[DFT-HSE06] interstitial O2 molecule in a-InGaZnO of composition In:Ga:Zn = 3:2:1, averaged over sites neighbouring voids (remark: a learned potential made the glass; not checked against measurements; it may sooner change its charge at most sites; a lower hop is often missed; one hop doesn't show how mobile it is; the sites that gave a value needn't be typical): lowest single-hop barrier (charge 0, O2 moves to another place) = 1.93 eV
[B3LYP-D4/C-PCM] first intermediate in the aqueous cleavage of the Si-O bond of SiF3-OAl(OH)3⁻ (a cluster model of a silicate of Al) by H3PO4, 3 further explicit waters, etchant at 1 mol/L, associative path; at this point: adduct: Si-O distance (bond to the leaving group) = 1.592 Å
[G0W0@ωB97X-D3(BJ)//ωB97X-D3(BJ)] gaseous VO(OiPr), name: isopropoxooxovanadium (remark: not checked against measurements): binding energy of occupied level 13 (counted from the highest, with levels of like energy grouped) = 19.3 eV, binding energy of occupied level 14 (counted from the highest, with levels of like energy grouped) = 22.5 eV, binding energy of occupied level 15 (counted from the highest, with levels of like energy grouped) = 24.3 eV, binding energy of occupied level 16 (counted from the highest, with levels of like energy grouped) = 26.7 eV, binding energy of occupied level 17 (counted from the highest, with levels of like energy grouped) = 30.0 eV
[ωB97X-D3(BJ)] pre-reactive complex for gas-phase ligand exchange between ScH2Cl and AlH3 to form ScH3 and AlH2Cl, singlet spin state: Sc-Cl distance (bond that the reaction breaks) = 2.27 Å, Sc-Cl Mayer bond order (bond that the reaction breaks) = 1.07, Al-H distance (bond that the reaction breaks) = 1.72 Å, Al-H Mayer bond order (bond that the reaction breaks) = 0.50, Sc-H distance (bond that the reaction forms) = 1.97 Å, Sc-H Mayer bond order (bond that the reaction forms) = 0.45
[DFT-PBEsol] hydroxylated α-cristobalite SiO2(101) (single silanols, 4.9 OH/nm²), band of the bend of OH bonded to Si (mixed with the Si-O stretch of OH bonded to Si; motion of the slab's own bonds; 2 modes per cell) at the reacting site after the step O-Mo(NMe2)3* → O-MoH(NMe2)2* + MeN=CH2 (earlier: Mo(NMe2)4 binds at O-H and loses NMe2 as HNMe2), A_cell = 1.6 nm² (remark: such values missed their lab check in r2SCAN+rVV10; the product may have lower forms): harmonic wavenumber (intensity-weighted mean) = 991 cm-1
[HSE06 ΔSCF on r2SCAN+rVV10 geometries] hydroxylated monoclinic HfO2(-111), with 2.3 terminal OH and 2.3 bridging OH per nm², O atom (in C6H14O3V; bonded to C and V, and to Hf of the surface; one of 2 alike) of the adsorbed product of the step O-H* + VO(OiPr)3 → O-VO(OiPr)2* + iPrOH, coverage 0.76 per nm² (remark: its lab check passed, but had no case like this; the product may have lower forms): core-level O 1s binding energy (from the vacuum level of the adsorbate-free surface, calibrated to one measured line) = 536.71 eV, core-level O 1s binding-energy shift (relative to the substrate's own line) = 1.52 eV
[rev-vdW-DF2] Nb_4 cluster on the bare buckled-dimer Si(100) surface in its p(2×2) cell, most favorable adsorption geometry found, cluster unreacted with the surface (remark: the same calculation in r2SCAN+rVV10 missed its lab check; an atom lies within the surface; may include a change of the surface itself; a cluster fell apart in this method; the flat form isn't level): energy per atom relative to the bulk metal = 0.69 eV
[RPBE//rev-vdW-DF2] Rh(acac)3* -> Rh(acac)2* + acac* on Rh(111), C2H5 precoverage 3.2 per nm², 1.57 nm² cell, acac: acetylacetonate (remark: any barrier to entering the layer is left out; DFT didn't follow the whole path): energy of the transition state relative to the gas-phase reactant = 5.13 eV
[HSE06 ΔSCF on r2SCAN+rVV10 geometries] Si0.5Ge0.5(100)-(2×1) slab whose dimer atoms each carry one H, F atom (bonded to Si of the surface; F-surface Si 1.65 Å) of reacted ClF3 (split into Cl (on Si) and 3 × F (on Si)), coverage = 0.82/nm2 (remark: not checked against measurements; one random arrangement of the alloy; other products may be lower): core-level F 1s binding-energy shift (relative to F bonded to Cl in gaseous ClF3, a mean over 3 such atoms) = -2.93 eV
[DFT-r2SCAN] amorphous 1:2:1 indium-gallium-zinc oxide, O atom (bonded to 1 Ga and 3 Zn; 3.46 Å from the defect) at an O vacancy (charge 0; the missing O was bonded to 2 Ga and 2 Zn; nearest metals Ga at 1.3 Å, Zn at 1.8 Å, Zn at 2.0 Å, Ga at 2.4 Å and Ga at 3.2 Å) (remark: not checked against measurements; a learned potential made the glass; includes a lasting rearrangement of the glass; with the core hole its sign may differ): initial-state O 1s binding-energy shift (relative to its element's mean in the defect-free film) = 0.09 eV, initial-state O 1s binding-energy shift (relative to the same atom without the defect) = -0.11 eV
[RPBE on r2SCAN geometries] clean TiN(100) surface, one impact of a neutral 35 eV Ar atom, incident normally, aim point 0.1 Å from the uppermost atom, N, path passing top-level N at 0.10 Å and Ti 2.2 Å below the top at 0.10 Å, slab at 0 K, at the instant the projectile feels the largest force (remark: not checked against measurements; one trajectory, not a mean): potential energy (relative to the slab at rest and the projectile far away) = 18.35 eV
[DFT-r2SCAN] Ce-doped antipolar orthorhombic Pbca ZrO2 with 12.5% of the cation sites occupied by Ce, polar-phase (001) in-plane lattice, ε∥ = 0%, this phase in its lowest-energy epitaxial orientation, single quasirandom Zr28Ce4O64 supercell (remark: not checked against measurements): shortest edge of the pseudocubic cell = 5.105 Å, middle edge of the pseudocubic cell = 5.123 Å, longest edge of the pseudocubic cell = 5.323 Å
[transition-state theory with Eckart tunneling on ωB97M-V//ωB97X-D3(BJ)] gas-phase oxidative-addition pathway from RuCl2(CO)2 + CH3OH to RuH(CH3O)Cl2(CO)2 (remark: this method missed its lab check on rates; may be far slower at low pressure; the pair may be trapped as a complex): log10 of the rate constant in cm³ molecule⁻¹ s⁻¹ (100 °C, high-pressure limit) = -32.4, log10 of the rate constant in cm³ molecule⁻¹ s⁻¹ (200 °C, high-pressure limit) = -28.6, log10 of the rate constant in cm³ molecule⁻¹ s⁻¹ (300 °C, high-pressure limit) = -26.1, log10 of the rate constant in cm³ molecule⁻¹ s⁻¹ (400 °C, high-pressure limit) = -24.2
[DFT-HSE06] oxygen-vacancy–nitrogen complex near the interface of an amorphous SiO2 film on amorphous InGaZnO4, 1.2 Å into the a-InGaZnO4 from interface 2 (remark: one site in one model; shallow levels aren't counted; the defect moves or rebonds away from this site; includes a wider rearrangement of the stack; a more oxidized form may be more stable; a charge that is stable in HSE06 wasn't tried in r2SCAN): stable charge with the Fermi level at the VBM of amorphous InGaZnO4 = 5 e
[ωB97M-V/C-PCM//B3LYP-D4 with no outer waters] [Ba(H2O)9]²⁺(aq) + C10H12N2O8⁴⁻(aq) ⇌ [Ba(C10H12N2O8)(H2O)2]²⁻(aq) + 7 H2O, ligand, in any protonation state: ethylenediaminetetraacetate (remark: the same calculation in ωB97M-V/SMD missed its lab check): log10 of the binding constant at 25 °C = 32.1
[rev-vdW-DF2] interstitial nitrogen just below the Si/Ti-terminated (210) surface of TiSi, axes b < c < a, the most weakly bound atom of an adsorbed layer of 10.3 N atoms/nm² (10 per cell), with the others left on the surface, most stable site 2.15 to 4.3 Å deep (remark: the layer reconstructs the surface, and other reconstructions may be lower): vibrational frequency of N in the fixed host (lowest of three modes) = 336 cm⁻¹, vibrational frequency of N in the fixed host (middle of three modes) = 460 cm⁻¹, vibrational frequency of N in the fixed host (highest of three modes) = 623 cm⁻¹
[DFT-HSE06] (V_O + S) complex near the SiO2/4H-SiC interface, polar faces, a-SiO2, 0.9 Å from interface 1 with the Si-terminated (0001) face of 4H-SiC (remark: one site in one model; shallow levels aren't counted): stable charge across the gap of 4H-SiC = 0.00 e
[r2SCAN+rVV10 on rev-vdW-DF2 geometries] clean wurtzite ZnO(10-10), ordered monolayer of the thiol C7H8S (R-SH → RS* + H*, R = benzyl, H* on a surface anion), coverage 3.98 molecules nm⁻², 2 per surface cell (remark: not checked against measurements): reaction energy per molecule (from the uncoated surface and the gas, negative if favourable) = -2.39 eV
[HISS] monoclinic zirconia [P21/c, #14], Y-for-Zr substitution, N↑ − N↓ equivalent to 1 μB at q = 0 and 0 μB at q = -1 (remark: the same atoms are lower as another defect; such values missed their lab check): vertical emission energy if radiative (electron capture at charge 0) = 3.61 eV
[HSE06 ΔSCF] HfO2/SiO2 on strained Si0.75Ge0.25(001) lattice-matched in plane to Si, O atom (bonded to 2 Si at 1.62 Å with an angle of 148°; 3.3 Å from the defect's centre; 2.5 Å into the amorphous SiO2 from the Si0.75Ge0.25/SiO2 interface at the channel's upper face) at a Si dangling bond (backed by one Ge, one O and one Si) with added NH2 (charge 0; 0.3 Å into the amorphous SiO2 from the Si0.75Ge0.25/SiO2 interface at the channel's upper face) in a stack (remark: atoms' shifts narrowly missed their lab check; one small model of the interface; the alloy is an ordered stand-in): core-level O 1s binding-energy shift (relative to the mean line inside the amorphous SiO2 on the channel's upper face without the defect) = 0.10 eV
[RPBE on rescaled r2SCAN geometries] trimolybdenum silicide [Pm-3n, #223], P interstitial, P2 partial pressure of 1 bar, provided no compound precipitates (remark: not checked against measurements): log10 of the solubility in P atoms per host atom (100 °C) = -63.4, log10 of the solubility in P atoms per host atom (400 °C) = -37.0, log10 of the solubility in P atoms per host atom (800 °C) = -24.6
[RPBE//rev-vdW-DF2] AlH3I* → AlH3* + I* on θ-CuAl2(101) (Al/Cu-terminated) (remark: this method puts whole depositions too far uphill): reaction energy (each species adsorbed separately) = -0.32 eV
[HISS] w-aluminum nitride, defect pair of a Si-for-Al substitution and a N-site vacancy, μ_tot(q = -1) = 1 μB, μ_tot(q = -2) = 0 μB, q = -2 in a metastable atomic configuration (remark: one charge is never the lowest (negative U)): mass-weighted displacement ΔQ between the charge states (-1/-2) = 1.30 amu^½ Å, largest displacement of an atom between the charge states (-1/-2) = 0.13 Å
[RPBE on r2SCAN+rVV10 geometries] a shorted capacitor of wurtzite Al0.67Sc0.33N (0001) between Pt(111) electrodes, 8 cation planes thick, ordered alloy with zigzag chains of the rarer cation, fcc Pt strained to fit the film, abrupt single-domain model, with 1 N removed and 1 O added for each outermost cation at its top interface, polarized toward the top interface (remark: not checked against measurements; includes any change in the interface's reconstruction): energy change from the stoichiometric interface (relative to N2 and O2 at 0 K, uncorrected) = -2.91 eV per N replaced
[DFT-r2SCAN] amorphous In-Zn oxide (In:Zn = 2:1), In atom (bonded to 6 O; 3.75 Å from the defect) at an O vacancy (charge +2; the missing O was bonded to 4 In; nearest metals In at 2.1 Å, In at 2.3 Å, In at 2.5 Å, In at 2.6 Å and In at 3.3 Å) (remark: not checked against measurements; a learned potential made the glass; without the cell's charged background, about 0.2 eV higher per unit of positive charge; with the core hole its sign may differ): initial-state In 1s binding-energy shift (relative to its element's mean in the defect-free film) = 0.17 eV, initial-state In 1s binding-energy shift (relative to the same atom without the defect) = 0.23 eV
[DFT-r2SCAN] Ti diffusion along the (11-23)[1-100] symmetric tilt grain boundary in hcp Ru (remark: this method missed its lab check; may depend on the cell's width): activation energy including any defect formation (along [11-2-2]) = 2.70 eV, activation energy in the easiest direction minus the bulk's = -2.40 eV, activation energy in the easiest direction minus the bulk's, plus the segregation energy = -3.22 eV
[DFT-r2SCAN] Si-doped Σ11 (332)[1-10] symmetric tilt grain boundary in fcc Al, solute swapped for an Al atom 0.6 Å from the plane of the boundary, one per 1.12 nm² of boundary area (remark: this method missed its lab check): segregation energy from a substitutional site in bulk Al (negative if bound) = -0.32 eV
[ωB97M-V/SMD//B3LYP-D4 with no outer waters] aqueous conversion of [Cu(H2PO4)3(H2O)2]⁻ (square pyramidal, doublet, ligand bound by 3 phosphoryl O, protonated at phosphoryl O ×6) to [Cu(H2PO4)3(H2O)3]⁻ (octahedral, doublet, ligand bound by 2 phosphoryl O and 1 phosphoryl OH, protonated at coordinated phosphoryl O and phosphoryl O ×5), balanced by liquid water; ligand, in any protonation state: phosphate (remark: not checked against measurements): standard Gibbs energy change at 25 °C = 34.2 kJ/mol
[PBE0-D3(BJ) on r2SCAN+rVV10 geometries] glassy InGaZnO4, reaction In-O + NH3 → In-NH2 + H-O of one molecule with one In-O bond, at one 2.27 Å bond picked for a low product, with the attacked In bonded to 5 O, and the leaving O to 1 Ga, 2 Zn and 1 In at angles of 90°, 95° and 118° to the bond (remark: barely checked against measurements; a learned potential made the glass; other bonds change too; probably about 0.2 eV too low, to judge by coupled cluster on molecules; the search is unsure in glasses with a metal; includes the molecule's move from another atom, where it may react more easily; the attacked bond doesn't fully break): activation barrier (from the molecule's lowest state beside the bond) = 1.81 eV
[r2SCAN with half a core hole] amorphous 2:3:1 indium-gallium-zinc oxide, O atom (neighbours Ga at 1.86 Å (which has 5 O), Ga at 1.87 Å (4 O), Ga at 1.93 Å (5 O)), undefected host, quenched structure no. 4, broadening width 1 eV, energies corrected to reproduce the experimental peak in ZnO (remark: such values missed their lab check; a learned potential made the glass): onset of the O K-edge absorption (where the cross-section reaches 0.25 Mb) = 533.61 eV, centroid of the O K-edge absorption (over 528 to 548 eV) = 539.13 eV, peak energy of the O K-edge absorption (1st of 2 peaks) = 538.4 eV, peak energy of the O K-edge absorption (2nd of 2 peaks) = 542.2 eV
[r2SCAN+rVV10] amorphous SiOCN with 11% H (modelled as Si40O40N18C10H14), reaction Si-O + H2S → Si-SH + H-O of one molecule with one Si-O bond, at one 1.66 Å bond picked as typical, with the attacked Si bonded to 2 O, 1 N and 1 C, and the leaving O to 2 Si at an angle of 120° to the bond, in the product (remark: the glass is a bond-switching model; the attacked bond doesn't fully break): distance from the attacked Si to the leaving O = 1.88 Å, distance from the attacked Si to the molecule's S = 2.30 Å, distance from the molecule's S to the transferred H = 2.53 Å, distance from the leaving O to the transferred H = 0.98 Å
[TASK on r2SCAN+rVV10 geometries] 2H-MoS2 (space group P63/mmc) with Tc replacing 4.17% of the Mo atoms (7.7×10²⁰ cm⁻³), layered bulk, q = 0 dopants in a periodic supercell, cell fixed at the host r2SCAN+rVV10 lattice, dopant site mm2, spin-orbit coupling not included (remark: not checked against measurements; another form is close in energy, and other methods may prefer it; one dopant per cell can't show mixed charge states): number of free carriers per dopant in the host's bands = 0.00